DFT results

When 40 nm of Si with 5×10²⁰ cm⁻³ P on 1×10¹⁸ cm⁻³ B, after 0.001 s at 1250 °C is calculated with r²SCAN solubility by mass action in a pair-diffusion simulation, the active dopant at the surface is 32.3 10¹⁹ cm⁻³. When 15 nm of Ge with 4×10²⁰ cm⁻³ P on 1×10¹⁷ cm⁻³ Ga, after 50 s at 800 °C is calculated with VASP (LDA), the active dopant at the surface is 7.38 10¹⁹ cm⁻³.